[r²SCAN] Ca4In3 (R-3m): ε″ (interband, 3 eV) = 6.5, ε″ (interband, 5 eV) = 3.9